DFT results

Crystal  Symmetry  Case  Theory  Remark  Result
β-Ga2O3  C2/m  Al on Ga's site next to interstitial O, in its lowest form at each charge  HSE06  not checked against measurements  change in defect formation energy at -1.5% volumetric strain under hydrostatic deformation, charge state 0 85 meV; change in defect formation energy at +1.5% volumetric strain under hydrostatic deformation, charge state 0 -81 meV; E$_{form}$(ε$_{biax}$ = -2%) − E$_{form}$(ε$_{biax}$ = 0), (001) plane, q = 0 189 meV; E$_{form}$(ε$_{biax}$ = +2%) − E$_{form}$(ε$_{biax}$ = 0), (001) plane, q = 0 -170 meV; formation energy change ΔE$_{form}$ of the defect in charge state 0 (uniaxial stress ∥ [100], -1% strain) -16 meV; formation energy change ΔE$_{form}$ of the defect in charge state 0 (uniaxial stress ∥ [100], +1% strain) 16 meV
ordered Hf$_{0.5}$Zr$_{0.5}$O$_{2}$  No. 7  substitutional Pt impurity at the Hf site (Pt$_{Hf}$), ordered alloy, lowest-energy configuration for each charge state  HSE06  the supercell may bias an open shell's anisotropy; not checked against measurements  ΔE$_{f}$ (q = -1, E$_{F}$ = E$_{VBM}$) at a hydrostatic volume change ΔV/V$_{0}$ = -1.5% 32 meV; ΔE$_{f}$ (q = -1, E$_{F}$ = E$_{VBM}$) at a hydrostatic volume change ΔV/V$_{0}$ = +1.5% -32 meV; strain-induced shift in formation energy under -2% in-plane biaxial strain on (001), q = -1, E$_{F}$ = E$_{VBM}$ -88 meV; strain-induced shift in formation energy under +2% in-plane biaxial strain on (001), q = -1, E$_{F}$ = E$_{VBM}$ 30 meV; change in defect formation energy at -1% strain under uniaxial stress along [100], charge state -1, Fermi level at the VBM -11 meV; change in defect formation energy at +1% strain under uniaxial stress along [100], charge state -1, Fermi level at the VBM 5 meV
WC-type tantalum nitride  -  substitutional P impurity at the Ta site (P$_{Ta}$)  PBEsol  not checked against measurements  formation energy change ΔE$_{form}$ for a -1.5% hydrostatic change in cell volume -28 meV; formation energy change ΔE$_{form}$ for a +1.5% hydrostatic change in cell volume 5 meV; change in defect formation energy at -2% biaxial strain in the (001) plane -216 meV; change in defect formation energy at +2% biaxial strain in the (001) plane -49 meV; formation enthalpy change with uniaxial loading along [100] to -1% strain, for the preferred defect orientation -35 meV; formation enthalpy change with uniaxial loading along [100] to +1% strain, for the preferred defect orientation -6 meV
4H-silicon carbide  No. 186  substitutional Os impurity at the Si site (Os$_{Si}$), lowest formation energy configuration for each q  HSE06  not checked against measurements  change in defect formation energy at -1.5% volumetric strain under hydrostatic deformation, charge state 0 135 meV; change in defect formation energy at +1.5% volumetric strain under hydrostatic deformation, charge state 0 -129 meV; E$_{form}$(ε$_{biax}$ = -2%) − E$_{form}$(ε$_{biax}$ = 0), (001) plane, q = 0 316 meV; E$_{form}$(ε$_{biax}$ = +2%) − E$_{form}$(ε$_{biax}$ = 0), (001) plane, q = 0 -300 meV; change in defect formation energy at -1% strain under uniaxial stress along [100] for charge state 0, most favorable orientation 60 meV; change in defect formation energy at +1% strain under uniaxial stress along [100] for charge state 0, most favorable orientation -62 meV
hexagonal lanthanum oxide  -  substitutional Co impurity at the La site (Co$_{La}$), lowest formation energy configuration for each q  HSE06  the supercell may bias an open shell's anisotropy; not checked against measurements  ΔE$_{f}$ (q = -2, E$_{F}$ = E$_{VBM}$) at a hydrostatic volume change ΔV/V$_{0}$ = -1.5% 50 meV; ΔE$_{f}$ (q = -2, E$_{F}$ = E$_{VBM}$) at a hydrostatic volume change ΔV/V$_{0}$ = +1.5% -70 meV; strain-induced shift in formation energy under -2% in-plane biaxial strain on (001), q = -2, E$_{F}$ = E$_{VBM}$ 40 meV; strain-induced shift in formation energy under +2% in-plane biaxial strain on (001), q = -2, E$_{F}$ = E$_{VBM}$ -382 meV; change in defect formation energy at -1% strain under uniaxial stress along [100] for charge state -2, most favorable orientation, Fermi level at the VBM -69 meV; change in defect formation energy at +1% strain under uniaxial stress along [100] for charge state -2, most favorable orientation, Fermi level at the VBM -60 meV
face-centered cubic rhodium  -  Be substitutional (Be$_{Rh}$)  PBEsol  this method missed its lab check  formation energy change ΔE$_{form}$ for a -1.5% hydrostatic change in cell volume -103 meV; formation energy change ΔE$_{form}$ for a +1.5% hydrostatic change in cell volume 93 meV; change in defect formation energy at -2% biaxial strain in the (111) plane -243 meV; change in defect formation energy at +2% biaxial strain in the (111) plane 147 meV; change in defect formation energy at -1% strain under uniaxial stress along [100] -31 meV; change in defect formation energy at +1% strain under uniaxial stress along [100] 20 meV
ferroelectric orthorhombic hafnium oxide  -  Ti–C defect pair (Ti$_{Hf}$–C$_{O}$), lowest formation energy configuration for each q  HSE06  the pair may not be bound; the supercell may bias an open shell's anisotropy; not checked against measurements  ΔE$_{f}$ (q = -3, E$_{F}$ = E$_{VBM}$) at a hydrostatic volume change ΔV/V$_{0}$ = -1.5% 231 meV; ΔE$_{f}$ (q = -3, E$_{F}$ = E$_{VBM}$) at a hydrostatic volume change ΔV/V$_{0}$ = +1.5% -221 meV; strain-induced shift in formation energy under -2% in-plane biaxial strain on (001), q = -3, E$_{F}$ = E$_{VBM}$ 264 meV; strain-induced shift in formation energy under +2% in-plane biaxial strain on (001), q = -3, E$_{F}$ = E$_{VBM}$ -358 meV; change in defect formation energy at -1% strain under uniaxial stress along [100], charge state -3, Fermi level at the VBM 2 meV; change in defect formation energy at +1% strain under uniaxial stress along [100], charge state -3, Fermi level at the VBM -9 meV
IGZO  No. 10  Li–Ga defect pair (Li$_{Zn}$–Ga$_{Zn}$), ordered cation sublattice, most stable configuration taken separately for each charge state  HSE06  not checked against measurements  change in defect formation energy at -1.5% volumetric strain under hydrostatic deformation, charge state 0 -81 meV; change in defect formation energy at +1.5% volumetric strain under hydrostatic deformation, charge state 0 71 meV; E$_{form}$(ε$_{biax}$ = -2%) − E$_{form}$(ε$_{biax}$ = 0), (001) plane, q = 0 -74 meV; E$_{form}$(ε$_{biax}$ = +2%) − E$_{form}$(ε$_{biax}$ = 0), (001) plane, q = 0 45 meV; formation energy change ΔE$_{form}$ of the defect in charge state 0 (uniaxial stress ∥ [100], -1% strain) -13 meV; formation energy change ΔE$_{form}$ of the defect in charge state 0 (uniaxial stress ∥ [100], +1% strain) 12 meV
CuAu-I ordered In$_{0.5}$Ga$_{0.5}$As  No. 115  indium–arsenic divacancy (Va$_{In}$–Va$_{As}$), ordered alloy, lowest-energy configuration for each charge state  HSE06  not checked against measurements  change in defect formation energy at -1.5% volumetric strain under hydrostatic deformation, charge state 0 -46 meV; change in defect formation energy at +1.5% volumetric strain under hydrostatic deformation, charge state 0 24 meV; E$_{form}$(ε$_{biax}$ = -2%) − E$_{form}$(ε$_{biax}$ = 0), (001) plane, q = 0 -145 meV; E$_{form}$(ε$_{biax}$ = +2%) − E$_{form}$(ε$_{biax}$ = 0), (001) plane, q = 0 19 meV; formation enthalpy change of the defect in charge state 0 with uniaxial loading along the tetragonal-cell [100] direction to -1% strain, preferred orientation -65 meV; formation enthalpy change of the defect in charge state 0 with uniaxial loading along the tetragonal-cell [100] direction to +1% strain, preferred orientation -27 meV
body-centered cubic molybdenum  -  Pd substitutional (Pd$_{Mo}$)  PBEsol  this method missed its lab check  formation energy change ΔE$_{form}$ for a -1.5% hydrostatic change in cell volume -18 meV; formation energy change ΔE$_{form}$ for a +1.5% hydrostatic change in cell volume 14 meV; change in defect formation energy at -2% biaxial strain in the (110) plane -32 meV; change in defect formation energy at +2% biaxial strain in the (110) plane 10 meV; change in defect formation energy at -1% strain under uniaxial stress along [100] -12 meV; change in defect formation energy at +1% strain under uniaxial stress along [100] -2 meV
monoclinic ZrO2  P21/c  F on O's site next to N on O's site, in its lowest form at each charge  HSE06  the supercell may bias an open shell's anisotropy; unreliable, as a carrier is only weakly bound; not checked against measurements  ΔE$_{f}$ (q = -1, E$_{F}$ = E$_{VBM}$) at a hydrostatic volume change ΔV/V$_{0}$ = -1.5% 83 meV; ΔE$_{f}$ (q = -1, E$_{F}$ = E$_{VBM}$) at a hydrostatic volume change ΔV/V$_{0}$ = +1.5% -57 meV; strain-induced shift in formation energy under -2% in-plane biaxial strain on (001), q = -1, E$_{F}$ = E$_{VBM}$ 232 meV; strain-induced shift in formation energy under +2% in-plane biaxial strain on (001), q = -1, E$_{F}$ = E$_{VBM}$ -168 meV; change in defect formation energy at -1% strain under uniaxial stress along [100], charge state -1, Fermi level at the VBM 74 meV; change in defect formation energy at +1% strain under uniaxial stress along [100], charge state -1, Fermi level at the VBM -72 meV
alpha-Al2O3  R-3c  Cd on Al's site, in its lowest form at each charge  HSE06  the supercell may bias an open shell's anisotropy; not checked against measurements  change in defect formation energy at -1.5% volumetric strain under hydrostatic deformation, charge state 0 268 meV; change in defect formation energy at +1.5% volumetric strain under hydrostatic deformation, charge state 0 -262 meV; E$_{form}$(ε$_{biax}$ = -2%) − E$_{form}$(ε$_{biax}$ = 0), (001) plane, q = 0 615 meV; E$_{form}$(ε$_{biax}$ = +2%) − E$_{form}$(ε$_{biax}$ = 0), (001) plane, q = 0 -610 meV; change in defect formation energy at -1% strain under uniaxial stress along [100] for charge state 0, most favorable orientation 82 meV; change in defect formation energy at +1% strain under uniaxial stress along [100] for charge state 0, most favorable orientation -134 meV
wurtzite gallium nitride  No. 186  substitutional Sb impurity at the Ga site (Sb$_{Ga}$), lowest formation energy configuration for each q  HSE06  not checked against measurements  ΔE$_{f}$ (q = +1, E$_{F}$ = E$_{VBM}$) at a hydrostatic volume change ΔV/V$_{0}$ = -1.5% 188 meV; ΔE$_{f}$ (q = +1, E$_{F}$ = E$_{VBM}$) at a hydrostatic volume change ΔV/V$_{0}$ = +1.5% -183 meV; strain-induced shift in formation energy under -2% in-plane biaxial strain on (001), q = +1, E$_{F}$ = E$_{VBM}$ 367 meV; strain-induced shift in formation energy under +2% in-plane biaxial strain on (001), q = +1, E$_{F}$ = E$_{VBM}$ -306 meV; change in defect formation energy at -1% strain under uniaxial stress along [100], charge state +1, Fermi level at the VBM 100 meV; change in defect formation energy at +1% strain under uniaxial stress along [100], charge state +1, Fermi level at the VBM -44 meV
zircon-type hafnium silicate  -  H–vacancy defect pair (H$_{i}$–Va$_{O}$), lowest formation energy configuration for each q  HSE06  not checked against measurements  ΔE$_{f}$ (q = -3, E$_{F}$ = E$_{VBM}$) at a hydrostatic volume change ΔV/V$_{0}$ = -1.5% 96 meV; ΔE$_{f}$ (q = -3, E$_{F}$ = E$_{VBM}$) at a hydrostatic volume change ΔV/V$_{0}$ = +1.5% -133 meV; strain-induced shift in formation energy under -2% in-plane biaxial strain on (001), q = -3, E$_{F}$ = E$_{VBM}$ -36 meV; strain-induced shift in formation energy under +2% in-plane biaxial strain on (001), q = -3, E$_{F}$ = E$_{VBM}$ -169 meV; change in defect formation energy at -1% strain under uniaxial stress along [100] for charge state -3, most favorable orientation, Fermi level at the VBM -38 meV; change in defect formation energy at +1% strain under uniaxial stress along [100] for charge state -3, most favorable orientation, Fermi level at the VBM -59 meV
diamond cubic silicon  -  Te–B defect pair (Te$_{Si}$–B$_{Si}$), lowest formation energy configuration for each q  HSE06  -  change in defect formation energy at -1.5% volumetric strain under hydrostatic deformation, charge state 0 -51 meV; change in defect formation energy at +1.5% volumetric strain under hydrostatic deformation, charge state 0 45 meV; change in defect formation energy at -1% strain under uniaxial stress along [110] for charge state 0, most favorable orientation -35 meV; change in defect formation energy at +1% strain under uniaxial stress along [110] for charge state 0, most favorable orientation -5 meV
wurtzite aluminum nitride  -  vacancy–Zr defect pair (Va$_{Al}$–Zr$_{Al}$), lowest formation energy configuration for each q  HSE06  not checked against measurements  change in defect formation energy at -1.5% volumetric strain under hydrostatic deformation, charge state 0 200 meV; change in defect formation energy at +1.5% volumetric strain under hydrostatic deformation, charge state 0 -208 meV; E$_{form}$(ε$_{biax}$ = -2%) − E$_{form}$(ε$_{biax}$ = 0), (001) plane, q = 0 661 meV; E$_{form}$(ε$_{biax}$ = +2%) − E$_{form}$(ε$_{biax}$ = 0), (001) plane, q = 0 -765 meV; change in defect formation energy at -1% strain under uniaxial stress along [100] for charge state 0, most favorable orientation 119 meV; change in defect formation energy at +1% strain under uniaxial stress along [100] for charge state 0, most favorable orientation -141 meV
rock-salt titanium carbide  No. 225  substitutional F impurity at the C site (F$_{C}$)  PBEsol  not checked against measurements  formation energy change ΔE$_{form}$ for a -1.5% hydrostatic change in cell volume 75 meV; formation energy change ΔE$_{form}$ for a +1.5% hydrostatic change in cell volume -78 meV; change in defect formation energy at -2% biaxial strain in the (001) plane 156 meV; change in defect formation energy at +2% biaxial strain in the (001) plane -159 meV; change in defect formation energy at -1% strain under uniaxial stress along [100] 33 meV; change in defect formation energy at +1% strain under uniaxial stress along [100] -32 meV
Cu  Fm-3m  Mg on Cu's site  PBEsol  this method missed its lab check  formation energy change ΔE$_{form}$ for a -1.5% hydrostatic change in cell volume 85 meV; formation energy change ΔE$_{form}$ for a +1.5% hydrostatic change in cell volume -84 meV; change in defect formation energy at -2% biaxial strain in the (111) plane 142 meV; change in defect formation energy at +2% biaxial strain in the (111) plane -146 meV; change in defect formation energy at -1% strain under uniaxial stress along [100] 9 meV; change in defect formation energy at +1% strain under uniaxial stress along [100] -11 meV
zinc-blende gallium phosphide  No. 216  substitutional Mn impurity at the Ga site (Mn$_{Ga}$), lowest formation energy configuration for each q  HSE06  not checked against measurements  change in defect formation energy at -1.5% volumetric strain under hydrostatic deformation, charge state 0 22 meV; change in defect formation energy at +1.5% volumetric strain under hydrostatic deformation, charge state 0 -24 meV; change in defect formation energy at -2% biaxial strain in the (001) plane, most favorable orientation, charge state 0 -54 meV; change in defect formation energy at +2% biaxial strain in the (001) plane, most favorable orientation, charge state 0 -168 meV; change in defect formation energy at +1% strain under uniaxial stress along [110] for charge state 0, most favorable orientation -41 meV
wurtzite beryllium oxide  -  substitutional B impurity at the Be site (B$_{Be}$), lowest formation energy configuration for each q  HSE06  not checked against measurements  ΔE$_{f}$ (q = -1, E$_{F}$ = E$_{VBM}$) at a hydrostatic volume change ΔV/V$_{0}$ = -1.5% 116 meV; ΔE$_{f}$ (q = -1, E$_{F}$ = E$_{VBM}$) at a hydrostatic volume change ΔV/V$_{0}$ = +1.5% -117 meV; strain-induced shift in formation energy under -2% in-plane biaxial strain on (001), q = -1, E$_{F}$ = E$_{VBM}$ 240 meV; strain-induced shift in formation energy under +2% in-plane biaxial strain on (001), q = -1, E$_{F}$ = E$_{VBM}$ -405 meV; change in defect formation energy at -1% strain under uniaxial stress along [100] for charge state -1, most favorable orientation, Fermi level at the VBM -14 meV; change in defect formation energy at +1% strain under uniaxial stress along [100] for charge state -1, most favorable orientation, Fermi level at the VBM -110 meV
rutile GeO2  P42/mnm  Mo on Ge's site, in its lowest form at each charge  HSE06  the supercell may bias an open shell's anisotropy; not checked against measurements  change in defect formation energy at -1.5% volumetric strain under hydrostatic deformation, charge state 0 151 meV; change in defect formation energy at +1.5% volumetric strain under hydrostatic deformation, charge state 0 -140 meV; E$_{form}$(ε$_{biax}$ = -2%) − E$_{form}$(ε$_{biax}$ = 0), (001) plane, q = 0 190 meV; E$_{form}$(ε$_{biax}$ = +2%) − E$_{form}$(ε$_{biax}$ = 0), (001) plane, q = 0 -112 meV; formation energy change ΔE$_{form}$ of the defect in charge state 0 (uniaxial stress ∥ [100], -1% strain) 21 meV; formation energy change ΔE$_{form}$ of the defect in charge state 0 (uniaxial stress ∥ [100], +1% strain) -21 meV
alpha-quartz silica  No. 154  H–F defect pair (H$_{i}$–F$_{O}$), lowest formation energy configuration for each q  HSE06  not checked against measurements  change in defect formation energy at -1.5% volumetric strain under hydrostatic deformation, charge state 0 83 meV; change in defect formation energy at +1.5% volumetric strain under hydrostatic deformation, charge state 0 -78 meV; E$_{form}$(ε$_{biax}$ = -2%) − E$_{form}$(ε$_{biax}$ = 0), (001) plane, q = 0 220 meV; E$_{form}$(ε$_{biax}$ = +2%) − E$_{form}$(ε$_{biax}$ = 0), (001) plane, q = 0 -189 meV; change in defect formation energy at -1% strain under uniaxial stress along [100] for charge state 0, most favorable orientation 25 meV; change in defect formation energy at +1% strain under uniaxial stress along [100] for charge state 0, most favorable orientation -63 meV
zinc-blende Si$_{0.5}$Ge$_{0.5}$  No. 216  substitutional Pt impurity at the Si site (Pt$_{Si}$), ordered alloy, lowest-energy configuration for each charge state  HSE06  the spin is unsure; not checked against measurements  ΔE$_{f}$ (q = -1, E$_{F}$ = E$_{VBM}$) at a hydrostatic volume change ΔV/V$_{0}$ = -1.5% 9 meV; ΔE$_{f}$ (q = -1, E$_{F}$ = E$_{VBM}$) at a hydrostatic volume change ΔV/V$_{0}$ = +1.5% -10 meV; strain-induced change in formation energy of the defect in charge state -1 with the Fermi level at the valence band maximum, most favourable orientation, (001) biaxial strain of -2% -306 meV; strain-induced change in formation energy of the defect in charge state -1 with the Fermi level at the valence band maximum, most favourable orientation, (001) biaxial strain of +2% -426 meV; change in defect formation energy at -1% strain under uniaxial stress along [110] for charge state -1, most favorable orientation, Fermi level at the VBM -121 meV; change in defect formation energy at +1% strain under uniaxial stress along [110] for charge state -1, most favorable orientation, Fermi level at the VBM -149 meV
wurtzite ZnO  P63mc  F on O's site, in its lowest form at each charge  HSE06  not checked against measurements  ΔE$_{f}$ (q = +1, E$_{F}$ = E$_{VBM}$) at a hydrostatic volume change ΔV/V$_{0}$ = -1.5% 82 meV; ΔE$_{f}$ (q = +1, E$_{F}$ = E$_{VBM}$) at a hydrostatic volume change ΔV/V$_{0}$ = +1.5% -81 meV; strain-induced shift in formation energy under -2% in-plane biaxial strain on (001), q = +1, E$_{F}$ = E$_{VBM}$ 140 meV; strain-induced shift in formation energy under +2% in-plane biaxial strain on (001), q = +1, E$_{F}$ = E$_{VBM}$ -160 meV; change in defect formation energy at -1% strain under uniaxial stress along [100], charge state +1, Fermi level at the VBM 37 meV; change in defect formation energy at +1% strain under uniaxial stress along [100], charge state +1, Fermi level at the VBM -6 meV
rutile tin dioxide  -  vacancy–F defect pair (Va$_{Sn}$–F$_{O}$), lowest formation energy configuration for each q  HSE06  the supercell may bias an open shell's anisotropy; not checked against measurements  ΔE$_{f}$ (q = -2, E$_{F}$ = E$_{VBM}$) at a hydrostatic volume change ΔV/V$_{0}$ = -1.5% 139 meV; ΔE$_{f}$ (q = -2, E$_{F}$ = E$_{VBM}$) at a hydrostatic volume change ΔV/V$_{0}$ = +1.5% -168 meV; strain-induced shift in formation energy under -2% in-plane biaxial strain on (001), q = -2, E$_{F}$ = E$_{VBM}$ 319 meV; strain-induced shift in formation energy under +2% in-plane biaxial strain on (001), q = -2, E$_{F}$ = E$_{VBM}$ -436 meV; change in defect formation energy at -1% strain under uniaxial stress along [100] for charge state -2, most favorable orientation, Fermi level at the VBM 30 meV; change in defect formation energy at +1% strain under uniaxial stress along [100] for charge state -2, most favorable orientation, Fermi level at the VBM -49 meV
fcc Ir  Fm-3m  Ru on Ir's site  PBEsol  this method missed its lab check  formation energy change ΔE$_{form}$ for a -1.5% hydrostatic change in cell volume -29 meV; formation energy change ΔE$_{form}$ for a +1.5% hydrostatic change in cell volume 26 meV; change in defect formation energy at -2% biaxial strain in the (111) plane -62 meV; change in defect formation energy at +2% biaxial strain in the (111) plane 48 meV; change in defect formation energy at -1% strain under uniaxial stress along [100] -8 meV; change in defect formation energy at +1% strain under uniaxial stress along [100] 8 meV
zinc-blende aluminum arsenide  No. 216  arsenic–aluminum divacancy (Va$_{As}$–Va$_{Al}$), lowest formation energy configuration for each q  HSE06  not checked against measurements  ΔE$_{f}$ (q = -2, E$_{F}$ = E$_{VBM}$) at a hydrostatic volume change ΔV/V$_{0}$ = -1.5% -214 meV; ΔE$_{f}$ (q = -2, E$_{F}$ = E$_{VBM}$) at a hydrostatic volume change ΔV/V$_{0}$ = +1.5% 176 meV; strain-induced change in formation energy of the defect in charge state -2 with the Fermi level at the valence band maximum, most favourable orientation, (001) biaxial strain of +2% -66 meV; change in defect formation energy at +1% strain under uniaxial stress along [110] for charge state -2, most favorable orientation, Fermi level at the VBM -22 meV
beta-silicon nitride  -  silicon–nitrogen divacancy (Va$_{Si}$–Va$_{N}$), lowest formation energy configuration for each q  HSE06  not checked against measurements  ΔE$_{f}$ (q = -1, E$_{F}$ = E$_{VBM}$) at a hydrostatic volume change ΔV/V$_{0}$ = -1.5% -204 meV; ΔE$_{f}$ (q = -1, E$_{F}$ = E$_{VBM}$) at a hydrostatic volume change ΔV/V$_{0}$ = +1.5% 170 meV; strain-induced shift in formation energy under -2% in-plane biaxial strain on (001), q = -1, E$_{F}$ = E$_{VBM}$ -683 meV; strain-induced shift in formation energy under +2% in-plane biaxial strain on (001), q = -1, E$_{F}$ = E$_{VBM}$ 411 meV; change in defect formation energy at -1% strain under uniaxial stress along [100] for charge state -1, most favorable orientation, Fermi level at the VBM -185 meV; change in defect formation energy at +1% strain under uniaxial stress along [100] for charge state -1, most favorable orientation, Fermi level at the VBM -5 meV
B2 ruthenium aluminide  No. 221  substitutional Mo impurity at the Ru site (Mo$_{Ru}$)  PBEsol  not checked against measurements  formation energy change ΔE$_{form}$ for a -1.5% hydrostatic change in cell volume 78 meV; formation energy change ΔE$_{form}$ for a +1.5% hydrostatic change in cell volume -76 meV; change in defect formation energy at -2% biaxial strain in the (001) plane 106 meV; change in defect formation energy at +2% biaxial strain in the (001) plane -112 meV; change in defect formation energy at -1% strain under uniaxial stress along [100] 18 meV; change in defect formation energy at +1% strain under uniaxial stress along [100] -18 meV
cubic BAs  F-43m  C on As's site next to interstitial H, in its lowest form at each charge  HSE06  not checked against measurements  ΔE$_{f}$ (q = -1, E$_{F}$ = E$_{VBM}$) at a hydrostatic volume change ΔV/V$_{0}$ = -1.5% -101 meV; ΔE$_{f}$ (q = -1, E$_{F}$ = E$_{VBM}$) at a hydrostatic volume change ΔV/V$_{0}$ = +1.5% 94 meV; strain-induced change in formation energy of the defect in charge state -1 with the Fermi level at the valence band maximum, most favourable orientation, (001) biaxial strain of -2% -335 meV; strain-induced change in formation energy of the defect in charge state -1 with the Fermi level at the valence band maximum, most favourable orientation, (001) biaxial strain of +2% -24 meV; change in defect formation energy at -1% strain under uniaxial stress along [110] for charge state -1, most favorable orientation, Fermi level at the VBM -197 meV; change in defect formation energy at +1% strain under uniaxial stress along [110] for charge state -1, most favorable orientation, Fermi level at the VBM -80 meV
CaF2-type nickel disilicide  -  substitutional Zn impurity at the Ni site (Zn$_{Ni}$)  PBEsol  not checked against measurements  formation energy change ΔE$_{form}$ for a -1.5% hydrostatic change in cell volume 162 meV; formation energy change ΔE$_{form}$ for a +1.5% hydrostatic change in cell volume -160 meV; change in defect formation energy at -2% biaxial strain in the (001) plane 58 meV; change in defect formation energy at +2% biaxial strain in the (001) plane -124 meV; change in defect formation energy at -1% strain under uniaxial stress along [100] 15 meV; change in defect formation energy at +1% strain under uniaxial stress along [100] -25 meV
boron nitride  No. 216  vacancy–C defect pair (Va$_{N}$–C$_{B}$), lowest formation energy configuration for each q  HSE06  the pair may not be bound; not checked against measurements  ΔE$_{f}$ (q = +2, E$_{F}$ = E$_{VBM}$) at a hydrostatic volume change ΔV/V$_{0}$ = -1.5% -9 meV; ΔE$_{f}$ (q = +2, E$_{F}$ = E$_{VBM}$) at a hydrostatic volume change ΔV/V$_{0}$ = +1.5% -1 meV; strain-induced change in formation energy of the defect in charge state +2 with the Fermi level at the valence band maximum, most favourable orientation, (001) biaxial strain of -2% 145 meV; strain-induced change in formation energy of the defect in charge state +2 with the Fermi level at the valence band maximum, most favourable orientation, (001) biaxial strain of +2% 322 meV; change in defect formation energy at -1% strain under uniaxial stress along [110] for charge state +2, most favorable orientation, Fermi level at the VBM 88 meV; change in defect formation energy at +1% strain under uniaxial stress along [110] for charge state +2, most favorable orientation, Fermi level at the VBM 83 meV